Computed values

Formula & Space group & Functional & Volume per atom [A^3/atom] \\
\hline
orthorhombic CaNi$_5$As$_2$ & Immm & r2SCAN meta-GGA & 13.9 \\
tetragonal Y$_4$ScN$_4$ & I4/m & r2SCAN meta-GGA & 15.8 \\
monoclinic Sn$_5$Se$_7$ & P2$_1$/m & r2SCAN meta-GGA & 32.6 \\
cubic Pb$_7$CdTi$_8$O$_{24}$ & Pm$\bar{3}$m & HSE06 hybrid DFT & 12.0 \\